Computed values

| Crystal | Space group | Functional | Result |
|---|---|---|---|
| Tl₂PdF₄ | No. 12 | r2SCAN shifted to the HSE06 gap | 589 nm refractive index along an indicatrix axis inclined at 45° to a 1.86; refractive index n for 589 nm light polarised at 40° to the c axis 1.94; RI at 589 nm (along b) 1.95 |
| LiY₂CrO₆ | No. 14 | r2SCAN+U shifted to the HSE06 gap | 589 nm refractive index along an indicatrix axis inclined at 26° to a 2.65; refractive index n for 589 nm light polarised at 60° to the c axis 2.95; RI at 589 nm (along b) 2.96 |
| K3AgMn2Br8 | P-3m1 | r2SCAN+U+rVV10 shifted to the HSE06 gap | ordinary refractive index at 589 nm 1.79; refractive index along the c axis at 589 nm 1.83 |
| NpTaO₅ | No. 15 | r2SCAN shifted to the HSE06 gap | refractive index n at 18° from [010] (λ = 589 nm) 2.14; refractive index n for 589 nm light polarised at 17° to the c axis 2.15; 589 nm index of refraction with vibration direction approximately normal to (100) 2.30 |
| CuP₃O₈ | No. 12 | r2SCAN shifted to the HSE06 gap | 589 nm refractive index along an indicatrix axis inclined at 21° to a 1.63; RI at 589 nm (along b) 1.64; refractive index n for 589 nm light polarised at 32° to the c axis 1.67 |
| Tl₂Ni₃PtS₆ | No. 164 | r2SCAN shifted to the HSE06 gap | ordinary refractive index at 589 nm 4.66; refractive index along the c axis at 589 nm 4.35 |
| LaMoBO6 | P21/c | r2SCAN shifted to the HSE06 gap | RI at 589 nm (along b) 2.04; refractive index along the c axis at 589 nm 2.05; refractive index along a* (λ = 589 nm) 2.06 |
| Th₃P₂N₂ | No. 166 | r2SCAN shifted to the HSE06 gap | ordinary refractive index at 589 nm 3.81; refractive index along the c axis at 589 nm 3.88 |
| iron tetrapolyvanadate | No. 14 | r2SCAN+U shifted to the HSE06 gap | refractive index n for 589 nm light polarised at 43° to the c axis 2.15; 589 nm refractive index along an indicatrix axis inclined at 29° to a 2.17; RI at 589 nm (along b) 2.20 |
| CaAcBiTe | No. 160 | r2SCAN shifted to the HSE06 gap + spin-orbit coupling | ordinary refractive index at 589 nm 3.41; refractive index along the c axis at 589 nm 3.34 |
| KH₄C₂PO₆ | No. 4 | r2SCAN shifted to the HSE06 gap | 589 nm refractive index along an indicatrix axis inclined at 15° to a 1.51; RI at 589 nm (along b) 1.55; refractive index n for 589 nm light polarised at 26° to the c axis 1.56 |
| RbCuFe(PO4)2 | P21/c | r2SCAN+U shifted to the HSE06 gap | 589 nm refractive index along an indicatrix axis inclined at 8° to a 1.71; RI at 589 nm (along b) 1.77; principal refractive index at 589 nm (axis nearly normal to the ab plane) 1.81 |
| Ni₇UO₂(BO₄)₂(BO₃)₂ | No. 58 | r2SCAN+U shifted to the HSE06 gap | refractive index along the a axis at 589 nm 2.10; RI at 589 nm (along b) 2.11; refractive index along the c axis at 589 nm 2.15 |
| Rb₆US₆ | No. 148 | r2SCAN+rVV10 shifted to the HSE06 gap | ordinary refractive index at 589 nm 2.27; refractive index along the c axis at 589 nm 2.22 |
| cobalt hydroxybromide | No. 12 | r2SCAN+U shifted to the HSE06 gap | refractive index n for 589 nm light polarised at 49° to the c axis 1.80; RI at 589 nm (along b) 1.80; 589 nm refractive index along an indicatrix axis inclined at 21° to a 1.83 |
| Rb₂Tl₃NpS₆ | No. 12 | r2SCAN+rVV10 shifted to the HSE06 gap | RI at 589 nm (along b) 2.95; 589 nm refractive index along an indicatrix axis inclined at 12° to a 3.08; refractive index n for 589 nm light polarised at 32° to the c axis 3.70 |
| Cs₂InBr₅ | No. 107 | r2SCAN+rVV10 shifted to the HSE06 gap | ordinary refractive index at 589 nm 1.82; refractive index along the c axis at 589 nm 1.76 |
| CsMgPuSe₃ | No. 63 | r2SCAN+rVV10 shifted to the HSE06 gap | refractive index along the a axis at 589 nm 2.25; RI at 589 nm (along b) 2.07; refractive index along the c axis at 589 nm 2.18 |
| SnVI₄ | No. 12 | r2SCAN+U+rVV10 shifted to the HSE06 gap | 589 nm index of refraction with vibration direction approximately normal to (100) 2.50; RI at 589 nm (along b) 2.65; refractive index n for 589 nm light polarised at 10° to the c axis 2.72 |
| C16H28N6O18P4Zn2 | P-1 | r2SCAN+rVV10 shifted to the HSE06 gap | 589 nm refractive index along an indicatrix axis inclined at 14° to a 1.59; refractive index n for 589 nm light polarised at 37° to the c axis 1.66; refractive index n at 45° from [010] (λ = 589 nm) 1.69 |
| Cd₂PCl₂ | No. 14 | r2SCAN shifted to the HSE06 gap | principal refractive index at 589 nm (axis nearly normal to the ab plane) 2.37; RI at 589 nm (along b) 2.38; 589 nm refractive index along an indicatrix axis inclined at 3° to a 2.38 |
| Sr₂IF₃ | No. 12 | r2SCAN shifted to the HSE06 gap + spin-orbit coupling | refractive index n for 589 nm light polarised at 13° to the c axis 1.72; 589 nm refractive index along an indicatrix axis inclined at 35° to a 1.75; RI at 589 nm (along b) 1.78 |
| ScAm3O6 | R-3 | r2SCAN shifted to the HSE06 gap | ordinary refractive index at 589 nm 2.73; refractive index along the c axis at 589 nm 2.56 |
| C₅H₉N₂O₈Yb | No. 20 | r2SCAN+rVV10 shifted to the HSE06 gap | refractive index along the a axis at 589 nm 1.55; RI at 589 nm (along b) 1.57; refractive index along the c axis at 589 nm 1.52 |